Calculated properties

crystal	space group	case	functional	result	experimental value
Al<sub>2</sub>Ge<sub>4</sub>O<sub>11</sub>	P-1	-	r2SCAN+rVV10	largest eigenvalue of κ<sub>lat</sub> (r2SCAN, phonon BTE, T = 300 K) 10.69 W m⁻¹ K⁻¹	-
cadmium telluride	R3m	temperature: 300	r2SCAN	largest eigenvalue of κ<sub>lat</sub> (r2SCAN, phonon BTE, T = 300 K) 4.49 W m⁻¹ K⁻¹; isotropic average of the lattice thermal conductivity tensor at room temperature without isotopic disorder (phonon Boltzmann equation, r2SCAN meta-GGA) 4.32 W m⁻¹ K⁻¹; four-phonon (4ph) share of scattering among the phonons responsible for heat transport at room temperature from the Peierls–Boltzmann equation in r2SCAN 29.8 %; cutoff MFP giving half of the total lattice thermal conductivity at room temperature by the BTE with the r2SCAN meta-GGA 133.6 nm; κ<sub>ph</sub>,a (300 K, r2SCAN BTE) 4.17 W m⁻¹ K⁻¹; κ<sub>ph</sub>(300 K) parallel to b from the Peierls–Boltzmann equation at the r²SCAN level 4.17 W m⁻¹ K⁻¹	CdTe (zincblende, F-43m): thermal conductivity = 0.0628 W/(cm K) (approximate)
Ca<sub>3</sub>ZnS<sub>4</sub>	P-43m	-	r2SCAN	largest eigenvalue of κ<sub>lat</sub> (r2SCAN, phonon BTE, T = 300 K) 5.53 W m⁻¹ K⁻¹; lattice thermal conductivity enhancement on isotopic purification at room temperature (r2SCAN) 1.2 %	-
strontium metaborate	Pbcn	-	r2SCAN+rVV10	largest eigenvalue of κ<sub>lat</sub> (r2SCAN, phonon BTE, T = 300 K) 9.72 W m⁻¹ K⁻¹	-
MgZn2S3	Cmc21	-	r2SCAN	largest eigenvalue of κ<sub>lat</sub> (r2SCAN, phonon BTE, T = 300 K) 16.80 W m⁻¹ K⁻¹; lattice thermal conductivity enhancement on isotopic purification at room temperature (r2SCAN) 2.95 %	-
yttrium orthoaluminate	Pnma	-	r2SCAN	largest eigenvalue of κ<sub>lat</sub> (r2SCAN, phonon BTE, T = 300 K) 12.24 W m⁻¹ K⁻¹	-
ordered Ga<sub>0.75</sub>Al<sub>0.25</sub>Se	P6<sub>3</sub>mc	-	r2SCAN+rVV10	largest eigenvalue of κ<sub>lat</sub> (r2SCAN, phonon BTE, T = 300 K) 25.54 W m⁻¹ K⁻¹	-
Ca3PbSe4	Pmmm	-	r2SCAN	largest eigenvalue of κ<sub>lat</sub> (r2SCAN, phonon BTE, T = 300 K) 4.74 W m⁻¹ K⁻¹	-
W<sub>3</sub>TeO<sub>12</sub>	P1	-	r2SCAN	largest eigenvalue of κ<sub>lat</sub> (r2SCAN, phonon BTE, T = 300 K) 12.21 W m⁻¹ K⁻¹	-
wurtzite-stannite Cu2CdGeS4	Pmn21	-	r2SCAN	largest eigenvalue of κ<sub>lat</sub> (r2SCAN, phonon BTE, T = 300 K) 4.89 W m⁻¹ K⁻¹; isotropic average of the lattice thermal conductivity tensor at room temperature without isotopic disorder (phonon Boltzmann equation, r2SCAN meta-GGA) 4.52 W m⁻¹ K⁻¹; four-phonon (4ph) share of scattering among the phonons responsible for heat transport at room temperature from the Peierls–Boltzmann equation in r2SCAN 16.0 %; cutoff MFP giving half of the total lattice thermal conductivity at room temperature by the BTE with the r2SCAN meta-GGA 143.0 nm; κ<sub>ph</sub>,a (300 K, r2SCAN BTE) 4.89 W m⁻¹ K⁻¹; κ<sub>ph</sub>(300 K) parallel to b from the Peierls–Boltzmann equation at the r²SCAN level 3.78 W m⁻¹ K⁻¹	-
petedunnite (CaZnSi2O6)	C2/c	-	r2SCAN	largest eigenvalue of κ<sub>lat</sub> (r2SCAN, phonon BTE, T = 300 K) 7.77 W m⁻¹ K⁻¹	-
CrVO4-type indium phosphate	Cmcm	-	r2SCAN	largest eigenvalue of κ<sub>lat</sub> (r2SCAN, phonon BTE, T = 300 K) 13.77 W m⁻¹ K⁻¹	-
Ag<sub>2</sub>GaAlTe<sub>4</sub>	I-4	-	r2SCAN	largest eigenvalue of κ<sub>lat</sub> (r2SCAN, phonon BTE, T = 300 K) 1.67 W m⁻¹ K⁻¹	-
ZnIn<sub>2</sub>SnP<sub>4</sub>	I-42m	-	r2SCAN+rVV10	largest eigenvalue of κ<sub>lat</sub> (r2SCAN, phonon BTE, T = 300 K) 39.81 W m⁻¹ K⁻¹	-
Y<sub>3</sub>ScS<sub>6</sub>	Pnnm	-	r2SCAN	largest eigenvalue of κ<sub>lat</sub> (r2SCAN, phonon BTE, T = 300 K) 3.76 W m⁻¹ K⁻¹	-
RaSr<sub>2</sub>O<sub>3</sub>	P-3m1	-	r2SCAN	largest eigenvalue of κ<sub>lat</sub> (r2SCAN, phonon BTE, T = 300 K) 2.93 W m⁻¹ K⁻¹	-
defect chalcopyrite HgIn2Te4	I-4	-	r2SCAN	largest eigenvalue of κ<sub>lat</sub> (r2SCAN, phonon BTE, T = 300 K) 1.55 W m⁻¹ K⁻¹; lattice thermal conductivity enhancement on isotopic purification at room temperature (r2SCAN) 0.6 %	-
RaF2	Fm-3m	-	r2SCAN	largest eigenvalue of κ<sub>lat</sub> (r2SCAN, phonon BTE, T = 300 K) 8.64 W m⁻¹ K⁻¹; lattice thermal conductivity enhancement on isotopic purification at room temperature (r2SCAN) 0 %	-
CaSc2Te4	C2/m	temperature: 300	r2SCAN+rVV10	largest eigenvalue of κ<sub>lat</sub> (r2SCAN, phonon BTE, T = 300 K) 5.06 W m⁻¹ K⁻¹; isotropic average of the lattice thermal conductivity tensor at room temperature without isotopic disorder (phonon Boltzmann equation, r2SCAN meta-GGA) 3.75 W m⁻¹ K⁻¹; four-phonon (4ph) share of scattering among the phonons responsible for heat transport at room temperature from the Peierls–Boltzmann equation in r2SCAN 6.1 %; cutoff MFP giving half of the total lattice thermal conductivity at room temperature by the BTE with the r2SCAN meta-GGA 39.7 nm; κ<sub>ph</sub>,a (300 K, r2SCAN BTE) 2.26 W m⁻¹ K⁻¹; κ<sub>ph</sub>(300 K) parallel to b from the Peierls–Boltzmann equation at the r²SCAN level 5.06 W m⁻¹ K⁻¹	-
Y<sub>7</sub>Cu<sub>3</sub>Te<sub>12</sub>	P1	-	r2SCAN+rVV10	largest eigenvalue of κ<sub>lat</sub> (r2SCAN, phonon BTE, T = 300 K) 1.91 W m⁻¹ K⁻¹	-
strontium phosphide	I-42d	-	r2SCAN+rVV10	largest eigenvalue of κ<sub>lat</sub> (r2SCAN, phonon BTE, T = 300 K) 1.39 W m⁻¹ K⁻¹	-
Sr4OF6	P42/nmc	-	r2SCAN	largest eigenvalue of κ<sub>lat</sub> (r2SCAN, phonon BTE, T = 300 K) 5.30 W m⁻¹ K⁻¹	-
BiIrSe	P2<sub>1</sub>3	-	r2SCAN+rVV10	largest eigenvalue of κ<sub>lat</sub> (r2SCAN, phonon BTE, T = 300 K) 13.93 W m⁻¹ K⁻¹; relative increase in κ<sub>ph</sub> at room temperature with all elements monoisotopic (r²SCAN including dispersion forces) 0.7 %	-
ZnBeO<sub>2</sub>	Pna2<sub>1</sub>	temperature: 300	r2SCAN	largest eigenvalue of κ<sub>lat</sub> (r2SCAN, phonon BTE, T = 300 K) 24.02 W m⁻¹ K⁻¹; isotropic average of the lattice thermal conductivity tensor at room temperature without isotopic disorder (phonon Boltzmann equation, r2SCAN meta-GGA) 24.01 W m⁻¹ K⁻¹; four-phonon (4ph) share of scattering among the phonons responsible for heat transport at room temperature from the Peierls–Boltzmann equation in r2SCAN 4.2 %; cutoff MFP giving half of the total lattice thermal conductivity at room temperature by the BTE with the r2SCAN meta-GGA 200.1 nm; κ<sub>ph</sub>,a (300 K, r2SCAN BTE) 20.73 W m⁻¹ K⁻¹; κ<sub>ph</sub>(300 K) parallel to b from the Peierls–Boltzmann equation at the r²SCAN level 23.82 W m⁻¹ K⁻¹	-
InSCl	P2<sub>1</sub>/c	-	r2SCAN+rVV10	largest eigenvalue of κ<sub>lat</sub> (r2SCAN, phonon BTE, T = 300 K) 1.71 W m⁻¹ K⁻¹	-
Ho6WO12	R-3	-	r2SCAN	largest eigenvalue of κ<sub>lat</sub> (r2SCAN, phonon BTE, T = 300 K) 5.07 W m⁻¹ K⁻¹	-
Zn<sub>2</sub>SnSe<sub>4</sub>	I-42m	-	r2SCAN+rVV10	largest eigenvalue of κ<sub>lat</sub> (r2SCAN, phonon BTE, T = 300 K) 7.16 W m⁻¹ K⁻¹	-
Na<sub>3</sub>LiWO<sub>5</sub>	P-1	-	r2SCAN	largest eigenvalue of κ<sub>lat</sub> (r2SCAN, phonon BTE, T = 300 K) 2.99 W m⁻¹ K⁻¹	-
Mg2ZnSeS2	Cmc21	-	r2SCAN+rVV10	largest eigenvalue of κ<sub>lat</sub> (r2SCAN, phonon BTE, T = 300 K) 12.62 W m⁻¹ K⁻¹	-
CuIn<sub>3</sub>P<sub>2</sub>Te<sub>2</sub>	P-4m2	-	r2SCAN	largest eigenvalue of κ<sub>lat</sub> (r2SCAN, phonon BTE, T = 300 K) 12.98 W m⁻¹ K⁻¹; lattice thermal conductivity enhancement on isotopic purification at room temperature (r2SCAN) 1.47 %	-
ordered InSe<sub>0.75</sub>S<sub>0.25</sub>	Cm	temperature: 300	r2SCAN+rVV10	largest eigenvalue of κ<sub>lat</sub> (r2SCAN, phonon BTE, T = 300 K) 10.67 W m⁻¹ K⁻¹; isotropic average of the lattice thermal conductivity tensor at room temperature without isotopic disorder (phonon Boltzmann equation, r2SCAN meta-GGA) 7.33 W m⁻¹ K⁻¹; four-phonon (4ph) share of scattering among the phonons responsible for heat transport at room temperature from the Peierls–Boltzmann equation in r2SCAN 15.0 %; cutoff MFP giving half of the total lattice thermal conductivity at room temperature by the BTE with the r2SCAN meta-GGA 89.3 nm; κ<sub>ph</sub>,a (300 K, r2SCAN BTE) 1.71 W m⁻¹ K⁻¹; κ<sub>ph</sub>(300 K) parallel to b from the Peierls–Boltzmann equation at the r²SCAN level 10.67 W m⁻¹ K⁻¹	-
Al2GaInO6	C2/c	-	r2SCAN	largest eigenvalue of κ<sub>lat</sub> (r2SCAN, phonon BTE, T = 300 K) 7.70 W m⁻¹ K⁻¹	-